titanium tungsten germanide (TiW3Ge8) (space group Pm) was studied in GGA-PBEsol, where its avg. distance from W to its 9 NNs equals 2.674 angstrom.